Computed values

We ran r²SCAN on InO12Sc7 in Pm, monoclinic and found that its electron band mass is 1.28 m_0.
When ZrSi4C5 in I-4 is calculated with GGA-PBEsol, the electron band mass is 0.80 m_0.
When BaSrZnF6 in Imm2 is calculated with GGA-PBEsol, the electron band mass is 0.57 m_0.
We ran GGA-PBEsol on ordered Rb0.5K0.5AuC2 in I4/mmm, tetragonal (remark: doubtful) and found that its electron band mass is 0.46 m_0.
We ran TASK on Ga5P2As2Sb in I-4m2 (remark: doubtful) and found that its electron band mass is 0.21 m_0.
When BaAgBiSe3 in P21/m is calculated with r²SCAN, the electron band mass is 0.31 m_0.
We ran r²SCAN on BaPH in R3m and found that its electron band mass is 0.45 m_0.
We ran mTASK on ordered AlP0.25As0.5Sb0.25 in I-4, tetragonal and found that its electron band mass is 0.28 m_0.
When BeLi2S4Sn in I-4, tetragonal is calculated with GGA-PBEsol, the electron band mass is 0.43 m_0.
We ran GGA-PBEsol on Rb3TaS2Se2 in Fmm2 and found that its electron band mass is 1.03 m_0.
We ran GGA-PBEsol on Ca4ZnSe5 in I-4m2 and found that its electron band mass is 0.28 m_0.
When Hg3MoN4 in Pmn21 is calculated with DFT-LDA, the electron band mass is 1.25 m_0.
We ran HSE on In2LaO6Y in Pmn2_1, orthorhombic and found that its electron band mass is 0.40 m_0.
When AlO3Sc in P2_1/m, monoclinic is calculated with r²SCAN, the electron band mass is 2.89 m_0.
When BaHfO9Sn2Sr2 in P3m1, trigonal is calculated with GGA-PBEsol, the electron band mass is 0.30 m_0.
When Pb2Zn2SSe3 in R3m is calculated with r2SCAN+rVV10, the electron band mass is 0.68 m_0.
When CaSe2Zn in R-3m, rhombohedral is calculated with DFT-LDA, the electron band mass is 0.32 m_0.
We ran GGA-PBEsol on BeS2SeTeZn3 in Amm2, orthorhombic and found that its electron band mass is 0.18 m_0.
We ran DFT-LDA on ordered Cs0.5K0.5S in Imm2, orthorhombic and found that its electron band mass is 0.69 m_0.
When I6SnSr2 in C2/m, monoclinic is calculated with HSE06+D3(BJ), the electron band mass is 0.66 m_0.
When AuLaS2 in Pnnm, orthorhombic is calculated with BEEF-vdW, the electron band mass is 0.55 m_0.
We ran SCAN on HgLiRbTe in F-43m, cubic and found that its electron band mass is 0.35 m_0.
We ran r²SCAN on Mg5SSe3Te in R3m and found that its electron band mass is 0.23 m_0.
We ran GGA-PBEsol on CaFe2S4 in I4/m, tetragonal and found that its electron band mass is 1.48 m_0.
When Mg2SnGe2O8 in C2/m is calculated with PBEsol+D3(BJ), the electron band mass is 0.31 m_0.
We ran GFN1-xTB (tight binding) on B4NP3 in Imm2, orthorhombic and found that its electron band mass is 0.44 m_0.
When ordered Cd0.25Hg0.25Zn0.5S in Amm2, orthorhombic is calculated with r²SCAN, the electron band mass is 0.14 m_0.
We ran TASK on BiLiOSe in P4/nmm, tetragonal and found that its electron band mass is 0.28 m_0.
We ran r²SCAN on AsB4P2Sb in R3m, rhombohedral and found that its electron band mass is 0.30 m_0.
We ran BEEF-vdW on CsRhTe2 in R-3m and found that its electron band mass is 0.22 m_0.
When AgAuLi2S4Ti in I222, orthorhombic is calculated with r²SCAN, the electron band mass is 0.62 m_0.
We ran DFT-LDA on CdAlPSe in R3m and found that its electron band mass is 0.12 m_0.